rev-vdW-DF2 run on zincblende ZnS(110) surface with one H₂S adsorbed per surface Zn atom and 1/3 of the molecules dissociated to SH + H, band of the S-H stretch of hydrogen-bonded SH2 bonded to Zn (one mode per cell) at the reacting site after the step S-H* + HfCl4 → S-HfCl3* + HCl, simulation cell of 1.2 nm² (remark: not checked against measurements; the product may have lower forms) finished: infrared intensity (per cell, field normal to the surface) = 30 km/mol
PBEsol on r2SCAN geometries run on Ni2Si (space group Pnma), In migration by the vacancy mechanism, on Ni's site, paired with a vacancy of Ni, axes b < a < c (remark: not checked against measurements) finished: solute-vacancy binding energy (positive if they attract) = 0.44 eV
binary-encounter-Bethe (BEB) theory on G0W0 levels//ωB97X-D3(BJ) run on gaseous tBuNH2, name: tert-butylamine (remark: not checked against measurements) finished: electron-impact ionization rate coefficient (Maxwellian electrons, kT = 2 eV) = 2.6e-16 m³/s, electron-impact ionization rate coefficient (Maxwellian electrons, kT = 3 eV) = 2.3e-15 m³/s, electron-impact ionization rate coefficient (Maxwellian electrons, kT = 5 eV) = 1.7e-14 m³/s, electron-impact ionization rate coefficient (Maxwellian electrons, kT = 10 eV) = 9.5e-14 m³/s
r2SCAN-D4//ωB97X-D3(BJ) run on gas-phase dissociative electron attachment e⁻ + MoO2H(iPr-amd) → Mo(O)H(iPr-amd) + O⁻, iPr-amd: N,N'-diisopropylacetamidinato (remark: not checked against measurements; a ground state's spin is unsure) finished: thermochemical threshold energy at 0 K = 5.09 eV
DFT-HSE06 run on low quartz (silica), (S_O–v_Si) defect complex, charge +1, spin 1/2, about C1 symmetry, nucleus: Si with 4 O at 1.59 to 1.66 Å, 2.91 Å from the atom with the most spin (remark: this charge is never the stable one) finished: net spin on the atom (in its Voronoi cell) = 0.002 electrons, net s spin on the atom (in its PAW sphere) = 0.001 electrons, net p spin on the atom (in its PAW sphere) = 0.001 electrons
r2SCAN on HSE06 geometries run on monoclinic zirconia (space group P2₁/c, monoclinic), (C_O–Ge_Zr) defect complex, charge -1, spin 1/2, on the O site with 4 Zr at a mean 2.21 Å, about C1 symmetry, nucleus: Zr with 6 O at 2.07 to 2.29 Å and 1 C at 2.50 Å, 2.5 Å from the atom with the most spin (remark: this charge is never the stable one) finished: quadrupole coupling eQVzz/h of ⁹¹Zr = -27.3 MHz, net spin on the atom (in its Voronoi cell) = 0.009 electrons
DFT-r2SCAN run on amorphous Ga-Zn oxide (Ga:Zn = 1:5), O atom (bonded to 4 Zn; 3.33 Å from the defect) at an O vacancy (charge 0; the missing O was bonded to 4 Zn; nearest metals Zn at 1.3 Å, Zn at 1.7 Å, Zn at 1.8 Å, Zn at 2.9 Å and Zn at 3.5 Å) (remark: not checked against measurements; a learned potential made the glass; with the core hole its sign may differ) finished: initial-state O 1s binding-energy shift (relative to its element's mean in the defect-free film) = -0.04 eV, initial-state O 1s binding-energy shift (relative to the same atom without the defect) = -0.09 eV
DFT-r2SCAN run on WSi₂ (C11b), (103)[010] symmetric tilt GB, Mo on W site, site of lowest segregation energy, one solute atom per 1.00 nm² finished: shortest Mo-Si distance from the solute = 2.60 Å, shortest Mo-W distance from the solute = 3.19 Å, Bader charge of the Mo solute = 0.19 e, Voronoi volume of the Mo solute = 13.4 Å³
DFT-r2SCAN run on cubic rhodium aluminide (RhAl) (space group Pm3̄m, cubic), diffusion of interstitial P, highest TS for 3D diffusion, P coordination: 3 Al + 2 Rh, off-lattice host Al finished: Bader charge of P = -1.17 e, Bader volume of P = 15.6 Å³
HSE06-D3(BJ)//r2SCAN+rVV10 run on hydroxylated α-Al₂O₃(0001) surface bearing 15.3 bridging OH per nm², reaction O-H* + (O)2Ta(NMe2)3* → (O)3Ta(NMe2)2* + HNMe2 (later ligand exchange; following O-H* + Ta(NMe2)5 → O-Ta(NMe2)4* + HNMe2 and then O-H* + O-Ta(NMe2)4* → (O)2Ta(NMe2)3* + HNMe2; the grafted Ta is bonded to two O and one OH of the surface), simulation cell of area 1.37 nm² finished: lowest unoccupied level of the slab (after the step, with any gaseous product gone, relative to vacuum) = -1.02 eV
LAK on r2SCAN geometries run on amorphous In-Zn oxide (In:Zn = 5:1), O atom (bonded to 3 In and 1 Zn; 3.83 Å from the defect) at interstitial H (charge +1; as a hydroxyl; nearest metals In at 2.5 Å, In at 2.6 Å, In at 2.7 Å, In at 2.8 Å and In at 3.2 Å) (remark: such values missed their lab check; a learned potential made the glass) finished: quadrupole coupling C_Q of ¹⁷O = 2.70 MHz
r2SCAN+rVV10 run on amorphous phase of GeS₂, reaction S-S + NH3 → S-NH2 + H-S of one molecule with one S-S bond, at one 2.06 Å bond picked as typical, with the attacked S bonded to 2 S, and the leaving S to 1 S and 1 Ge at an angle of 96° to the bond (remark: barely checked against measurements; a learned potential made the glass; probably about 0.2 eV too low, to judge by coupled cluster on molecules) finished: transition-state energy (relative to the free gas and the empty glass) = 1.29 eV, activation barrier (from the molecule's lowest state beside the bond) = 1.75 eV
DFT-HSE06 run on N vacancy decorated with 2 H atoms in the interfacial region of Al₂SiO₅ on GaN(0001), 1.5 Å deep in GaN, interface 1, Ga-face (0001) GaN/Al₂SiO₅ (remark: one site in one model; its depth differs with its charge; not checked against measurements) finished: binding energy (positive if bound) relative to 2 free H atoms (charge 0 before and after) = 4.70 eV, binding energy (positive if bound) relative to 2 free H atoms (charge -1 before and after) = 4.41 eV, binding energy (positive if bound) relative to 2 free H atoms (Fermi level at the CBM of GaN) = 4.41 eV
DFT-HSE06 run on interstitial O near the interface of amorphous Al2O3 on amorphous SiO2, 0.1 Å into the amorphous SiO2 from interface 2, bonded to 1 Al + 1 O at charge +1, bonded to 3 Al at charge -2 (remark: one site in one model) finished: net spin moment (charge state -2) = 0.00 μB, length of the O atom's shortest bond, to Al (charge state -2) = 1.741 Å, intrinsic atomic orbital (IAO) charge of the O atom (charge state -2) = -0.92 e
HSE06-D3(BJ)//r2SCAN+rVV10 run on Ge(111), with one H on each top Ge atom, etch step (*Ge)GeCl3 + H2O(g) → *GeH + GeCl3(OH)(g) (H2O breaking the last Ge-Ge back bond), 1.25 nm² cell (remark: r2SCAN+rVV10 missed its lab check on barriers) finished: activation barrier (from the adsorbed state) = 2.47 eV, transition-state energy (relative to the separated reactants) = 2.23 eV, reverse barrier (from the adsorbed products) = 1.65 eV, overall barrier (largest rise from any state to a later one, desorption included) = 2.47 eV
collision-limit rate theory on r2SCAN-D4//ωB97X-D3(BJ) run on the gas-phase ligand exchange WH3Cl2 + BH3 → WH4Cl + BH2Cl (remark: not checked against measurements; no saddle was found, and the real rate may be far lower; the pair may be trapped as a complex; strong spin-orbit coupling is left out) finished: log10 of an upper bound on the rate constant in cm³ molecule⁻¹ s⁻¹ (100 °C, high-pressure limit) = -15.9, log10 of an upper bound on the rate constant in cm³ molecule⁻¹ s⁻¹ (200 °C, high-pressure limit) = -14.3, log10 of an upper bound on the rate constant in cm³ molecule⁻¹ s⁻¹ (300 °C, high-pressure limit) = -13.2, log10 of an upper bound on the rate constant in cm³ molecule⁻¹ s⁻¹ (400 °C, high-pressure limit) = -12.4
r2SCAN ΔSCF on r2SCAN+rVV10 geometries run on bare W(110), surface W atom (bonded to H and 10 W, and to Si of the adsorbate; 0.1 Å above the adsorbate-free surface's top heavy atom; one of 2 alike) beside the adsorbed product of the step SiH3(NiPr2) → SiH3* + NiPr2*, coverage 0.88 per nm² (remark: its lab check passed, but had no case like this; the product may have lower forms) finished: core-level W 4f7/2 binding energy (from the Fermi level, calibrated to one measured line) = 31.10 eV, core-level W 4f7/2 binding-energy shift (relative to the substrate's own line) = -0.29 eV, initial-state part of the W 4f7/2 shift (relative to the substrate's own line) = -0.23 eV, final-state (screening) part of the W 4f7/2 shift (relative to the substrate's own line) = -0.06 eV
DFT-r2SCAN run on amorphous In-Zn-O with In:Zn = 1:1, O atom (bonded to 1 In and 3 Zn at 1.88 to 2.13 Å), sample 7, generated by quenching, no defect introduced (remark: such values missed their lab check; a learned potential made the glass) finished: quadrupole coupling C_Q of ¹⁷O = -1.86 MHz, field-gradient asymmetry η = 0.23
DFT-r2SCAN run on amorphous In-Ga-O with In:Ga = 1:1, O atom (bonded to 1 In and 2 Ga; 3.78 Å from the defect) at an O vacancy (charge +2; the missing O was bonded to 3 Ga; nearest metals Ga at 2.2 Å, Ga at 2.2 Å, Ga at 2.8 Å, Ga at 2.9 Å and Ga at 3.5 Å) (remark: not checked against measurements; a learned potential made the glass; without the cell's charged background, about 0.2 eV higher per unit of positive charge; with the core hole its sign may differ) finished: initial-state O 1s binding-energy shift (relative to its element's mean in the defect-free film) = -0.20 eV, initial-state O 1s binding-energy shift (relative to the same atom without the defect) = 0.02 eV
r2SCAN+rVV10 run on yttrium-doped HfO₂ in the polar Pca2_1 phase, Y on 12.5% of cation sites with compensating V_O on 3.12% of O sites, (001) film, -2% biaxial strain, Hf₂₈Y₄O₆₂ SQS cell, single domain, axis 1 = long axis, axis 3 ∥ P (fluorite reference) finished: clamped-ion piezoelectric constant e33 = 0.52 C/m², internal-strain part of the piezoelectric constant e33 = -0.89 C/m², clamped-ion elastic constant C33 = 459 GPa
harmonic transition-state theory on RPBE//rev-vdW-DF2 run on Si₂H₆* dissociation to 2 SiH₃* on the Si-terminated (112) surface of tetragonal MoSi₂ with 5.6 I adatoms per nm², A = 1.24 nm² (remark: the surface itself rearranges; the barrier may be far too high, as the path may not begin at the reactant's lowest pose; the layer rearranges into a higher form than its reference, and a lower one may exist; the search may have missed a lower arrangement of the layer) finished: log10 of the backward rate constant in s⁻¹ (300 °C, per site at unit coverages) = -0.2
DFT-PBEsol run on vanadium segregated at the Cu(111)∥Ru(0001) coincidence interface, one impurity atom per 0.72 nm², near-coincidence match of 13:12 surface cells, in-plane rotation 16.1°, misfit accommodated by straining the ruthenium -2.7% and -2.7% (remark: the same calculation in r2SCAN missed its lab check; an idealized interface, with no sites tried inside the Ru; the conductor would break within itself first) finished: Rice-Wang change in the work of separation per solute atom (negative if embrittling) (solute on the Cu fracture surface) = 1.00 eV
DFT-r2SCAN run on interstitial O near the interface of SiO2 on 4H-SiC(11-20), 0.8 Å into the amorphous SiO2 from interface 2, bonded to 3 Si at charge +2, bonded to 2 Si at charge -2 (remark: one site in one model; shallow levels aren't counted; includes a wider rearrangement of the stack; involves a charge that breaks a bond of the interface's own; probably a metastable form; the defect moves or rebonds away from this site; its depth differs with its charge) finished: stable charge with the Fermi level at the VBM of 4H-SiC = 2 e
rev-vdW-DF2//r2SCAN+rVV10 run on SiMe4 adsorbed on GaN(0001), with OH on three in four of the top Ga atoms and H2O on the rest, non-dissociative adsorption, θ = 0.95 nm⁻² (remark: not checked against measurements; the slab has an unscreened polarization field; the surface is metastable, as it has a lower form) finished: adsorption energy (negative if bound) = -0.33 eV
rev-vdW-DF2 run on CH₃O/Ir(111) with 1.9 acac nm⁻² preadsorbed, 1.61 nm² cell, acac: acetylacetonate (remark: this method missed its lab check on clean surfaces; the clean surface's cell may differ in width) finished: change in adsorption energy from the clean surface (positive if weaker) = -0.16 eV
DFT-r2SCAN run on non-crystalline In–Ga–Zn oxide with [In]:[Ga]:[Zn] = 1:4:1, In atom (bonded to 5 O; 3.48 Å from the defect) at an O vacancy holding one H (charge +1; as H on metal; the missing O was bonded to 1 In and 2 Ga; nearest metals Ga at 2.1 Å, In at 2.5 Å, Ga at 2.6 Å, Ga at 3.2 Å and Ga at 3.4 Å) (remark: not checked against measurements; a learned potential made the glass; without the cell's charged background, about 0.2 eV higher per unit of positive charge; with the core hole its sign may differ) finished: initial-state In 1s binding-energy shift (relative to its element's mean in the defect-free film) = -0.30 eV, initial-state In 1s binding-energy shift (relative to the same atom without the defect) = 0.06 eV
PBEsol on HSE06 geometries run on β-Ga2O3 (space group C2/m), Fe on Ga's site next to S on O's site, charge +2, spin 5/2, on the O site with 3 Ga at a mean 1.91 Å and the Ga site with 6 O at a mean 2.00 Å, about C1 symmetry, nucleus: O with 3 Ga at 1.88 to 2.13 Å and 1 Fe at 2.02 Å, 2.02 Å from the atom with the most spin finished: isotropic ¹⁷O hyperfine coupling a = -10.9 MHz, axial ¹⁷O hyperfine coupling b (A∥ = a + 2b) = -3.09 MHz, quadrupole coupling eQVzz/h of ¹⁷O = -2.72 MHz, net spin on the atom (in its Voronoi cell) = 0.115 electrons
DFT-r2SCAN run on Ga on As's site near the interface of Al2O3 on cation-terminated In0.5Ga0.5As(001), 0.7 Å into the In0.5Ga0.5As from interface 2, the lower cation-terminated (001) face of In0.5Ga0.5As against Al2O3, at a site bonded to 2 Ga + 2 In (remark: one site in one model; a metastable level in HSE06; includes a wider rearrangement of the stack; the defect moves or rebonds away from this site; not converged with the cell's size; the same calculation in HSE06 missed its lab check) finished: transition level above valence band of In0.5Ga0.5As (+1/0) = 0.11 eV
DFT-r2SCAN run on non-crystalline In–Ga–Zn oxide with [In]:[Ga]:[Zn] = 1:2:1, In atom (neighbours O at 2.05, 2.07, 2.07 and 2.14 Å; nearest metal Zn at 3.00 Å; 3.61 Å from the defect) at an O vacancy holding one H (charge 0; as H on metal; the missing O was bonded to 1 In and 2 Ga; nearest metals Ga at 1.8 Å, Ga at 2.3 Å, Ga at 3.1 Å, In at 3.4 Å and Ga at 3.5 Å) (remark: a learned potential made the glass; this form is never the stable one in HSE06) finished: net s spin on the atom (in its PAW sphere) = 0.001 electrons, net p spin on the atom (in its PAW sphere) = 0.000 electrons, net d spin on the atom (in its PAW sphere) = 0.000 electrons
HSE06 on r2SCAN geometries run on amorphous In-Zn-O with In:Zn = 2:1, Zn atom (bonded to 4 O; 3.85 Å from the defect) at an O vacancy (charge 0; the missing O was bonded to 4 In; nearest metals In at 1.7 Å, In at 2.4 Å, In at 2.5 Å, In at 2.8 Å and Zn at 3.7 Å) (remark: such values missed their lab check; a learned potential made the glass; includes a lasting rearrangement of the glass) finished: quadrupole coupling C_Q of ⁶⁷Zn = -15.0 MHz
PBEsol on HSE06 geometries run on zinc-blende gallium phosphide (space group F4̄3m, cubic), (O_P–S_P) defect complex, charge +1, spin 1/2, about Cs symmetry, nucleus: S with 4 Ga at 2.42 to 2.46 Å, part of the defect, 2.46 Å from the atom with the most spin (remark: this charge is never the stable one) finished: quadrupole coupling eQVzz/h of ³³S = 1.76 MHz, net spin on the atom (in its Voronoi cell) = 0.054 electrons
RPBE on r2SCAN geometries run on cubic ruthenium monosilicide (RuSi) (space group Pm3̄m, cubic) finished: formation energy = -0.60 eV/atom [experiment: RuSi (phase not stated): formation enthalpy = -67 kJ/mol, or -0.347 eV/atom (298 K)]